Compound & Symmetry & Functional & ΔH_f [eV per atom] & lab value \\
\hline
OsSb4Tc & P2/m & DFT (r2SCAN) & -0.05 & - \\
Hf3Te7 & P-3 & rev-vdW-DF2 & -0.65 & - \\
N3Nd2Zr3 & P2/c & DFT (r2SCAN) & -1.42 & - \\
CMn3 & P6322 & DFT (r2SCAN) & -0.02 & CMn3 (α): formation enthalpy -15.06 kJ/mol (298 K) \\
KCrTeSe & F-43m & r2SCAN+rVV10 & -0.89 & - \\
Co2O5Sb2 & Pbam & r2SCAN+U+rVV10 & -1.26 & - \\
cubic pyrochlore Ca2O7Os2 & - & DFT (r2SCAN) & -2.01 & - \\
Cu2O6RhTi & P-1 & DFT (r2SCAN) & -1.54 & - \\
CaNi3Se4 & R-3m & DFT (r2SCAN) & -0.64 & - \\
AlSi3N5 & P63 & DFT (r2SCAN) & -1.21 & - \\
Bi4GaYZn3 & P1 & r2SCAN+rVV10 & -0.23 & - \\
O9Ru3Sr2 & I23 & DFT (r2SCAN) & -1.79 & - \\